Calculated properties

DFT (r2SCAN) run on 4H-carborundum, O–F defect pair (O_i–F_C), 4H polytype, charge 0, Cs symmetry, atom: the defect's F, with 2 Si and 1 O as neighbours finished: on-site force constant along the stiffest axis (all other atoms fixed) = 13.2 eV/Å², self-force constant along the middle principal axis with the rest of the lattice frozen = 12.6 eV/Å², lowest eigenvalue of the single-atom Hessian (all other atoms frozen) = 6.07 eV/Å²